crystal	space group	functional	first-neighbor distance r(Pt–Sb) [Å]	first-neighbor distance r(U–Pt) [Å]
U3Pt3Sb4	I-43d	DFT (r2SCAN)	2.75	3.00